Calculated properties

amorphous oxide of Ga and Zn in the atomic ratio 2:1, O atom (bonded to 3 Ga and 1 Zn at 1.86 to 2.13 Å), defect-free, quenched sample 6
functional: DFT-r2SCAN
remark: such values missed their lab check; a learned potential made the glass
NQCC C_Q for ¹⁷O: 3.98 MHz
asymmetry parameter of the nuclear quadrupole interaction: 0.61

amorphous oxide of In and Zn in the atomic ratio 1:1, O atom (bonded to 2 In and 2 Zn; 3.89 Å from the defect) at interstitial H (charge -1; as a hydroxyl; nearest metals Zn at 2.5 Å, Zn at 2.6 Å, Zn at 2.7 Å, In at 2.9 Å and Zn at 3.2 Å)
functional: LAK on r2SCAN geometries
remark: such values missed their lab check; a learned potential made the glass; it may ionize in a larger cell; metals trap two of the electrons, and in HSE06 such forms are almost never as stable as charge +1
NQCC C_Q for ¹⁷O: -1.41 MHz

amorphous oxide of In and Zn in the atomic ratio 1:3, O atom (of a hydroxyl; neighbours Zn at 2.04 Å (which has 5 O), Zn at 2.10 Å (4 O), Zn at 2.15 Å (4 O), In at 2.63 Å (4 O); H at 0.988 Å; 0.99 Å from the defect) at interstitial H (charge -1; as a hydroxyl; nearest metals Zn at 2.3 Å, Zn at 2.4 Å, Zn at 2.5 Å, Zn at 2.5 Å and Zn at 2.5 Å)
functional: LAK on r2SCAN geometries
remark: such values missed their lab check; a learned potential made the glass; it may ionize in a larger cell; metals trap two of the electrons, and in HSE06 such forms are almost never as stable as charge +1
NQCC C_Q for ¹⁷O: -5.13 MHz
asymmetry parameter of the nuclear quadrupole interaction: 0.21

amorphous oxide of In and Zn in the atomic ratio 1:5, O atom (bonded to 1 In and 2 Zn; 3.64 Å from the defect) at interstitial H (charge -1; as a hydroxyl; nearest metals Zn at 2.4 Å, Zn at 2.5 Å, Zn at 2.7 Å, Zn at 2.8 Å and In at 2.8 Å)
functional: LAK on r2SCAN geometries
remark: such values missed their lab check; a learned potential made the glass; it may ionize in a larger cell; metals trap two of the electrons, and in HSE06 such forms are almost never as stable as charge +1; includes a lasting rearrangement of the glass; the sign means little, as η is near 1
NQCC C_Q for ¹⁷O: -3.05 MHz

amorphous oxide of Ga and Zn in the atomic ratio 5:1, O atom (bonded to 3 Ga; 2.48 Å from the defect) at an O vacancy (charge +2; the missing O was bonded to 3 Ga; nearest metals Ga at 1.8 Å, Ga at 2.0 Å, Ga at 2.4 Å, Ga at 3.2 Å and Ga at 3.2 Å)
functional: HSE06 on r2SCAN geometries
remark: such values missed their lab check; a learned potential made the glass
NQCC C_Q for ¹⁷O: 6.44 MHz

amorphous In-Ga-Zn oxide (In:Ga:Zn = 5:1:6), O atom (bonded to 2 In and 1 Zn; to 3 In and 1 Zn without the defect; 3.02 Å from the defect) at interstitial H (charge +1; as a hydroxyl; nearest metals Zn at 2.2 Å, In at 2.5 Å, Zn at 2.5 Å, In at 2.5 Å and In at 2.6 Å)
functional: HSE06 on r2SCAN geometries
remark: such values missed their lab check; a learned potential made the glass
NQCC C_Q for ¹⁷O: 3.31 MHz

InGaZnO$_4$ (amorphous, quench rate = 270 K/ps), O atom (bonded to 2 In and 1 Ga; 3.90 Å from the defect) at an O vacancy with one H 4.0 Å away (charge +1; as H on metal; the missing O was bonded to 1 In and 2 Zn; the metals nearest to the vacant site are Zn at 1.8 Å, In at 2.2 Å, Zn at 2.3 Å, In at 2.8 Å and Ga at 3.1 Å)
functional: LAK on r2SCAN geometries
remark: such values missed their lab check; a learned potential made the glass; includes a lasting rearrangement of the glass
NQCC C_Q for ¹⁷O: 3.52 MHz

amorphous oxide of In and Ga in the atomic ratio 1:5, O atom (bonded to 3 Ga; to 2 Ga without the defect; 3.30 Å from the defect) at interstitial H (charge -1; as a hydroxyl; nearest metals Ga at 2.3 Å, Ga at 2.5 Å, Ga at 2.6 Å, Ga at 2.7 Å and Ga at 2.9 Å)
functional: HSE06 on r2SCAN geometries
remark: such values missed their lab check; a learned potential made the glass; metals trap two of the electrons, and in HSE06 such forms are almost never as stable as charge +1; includes a lasting rearrangement of the glass
NQCC C_Q for ¹⁷O: 4.83 MHz